formula & symmetry & case & functional & remark & change in the relaxed work of separation per Li atom (its segregation energy from the crystal to the new surface, negative if it embrittles) [eV] & relative change in the relaxed work of separation (from the pure crystal's) [%] & relaxed work of separation (both faces together) [J/m²] \\
\hline
Si & #227 & cleavage through a sheet of interstitial Li in the (111) plane, Li areal density 1.95 nm⁻², i.e. 1 per 4 in-plane primitive cells, uncharged cell, interlayer spacing 2.36 Å at the cut & r²SCAN & not checked against measurements; may depend on the slab's thickness; less certain, as the guest may lift the face's reconstruction & -1.34 & -13.8 & 2.61 \\